| crystal | system | theory | remark | quadrupole coupling C_Q of ²H [MHz] | field-gradient asymmetry η |
|---|---|---|---|---|---|
| reduced-density amorphous InGaZnO4 (ρ = 5.24 g cm⁻³) | H atom (neighbours Ga at 1.60 Å (which has 3 O); nearest O at 2.80 and 2.90 Å) at an O vacancy holding one H (charge +1; as H on metal; the missing O was bonded to 2 In and 1 Ga; nearest metals Ga at 1.8 Å, In at 2.3 Å, In at 2.4 Å, Ga at 3.3 Å and In at 3.4 Å) | HSE06 on r2SCAN geometries | such values missed their lab check, which had only other elements; a learned potential made the glass | 0.069 | 0.03 |